DFT results

| Compound | Space group | Method | Remark | Formation energy referenced to the P4/mmm phases of Ti3CrN4 and Hf3CrN4 [meV/atom] |
|---|---|---|---|---|
| ordered Hf1.5Ti1.5CrN4 | No. 71 | SCAN | doubtful: it includes the strain energy of another functional's geometry | -56.23 |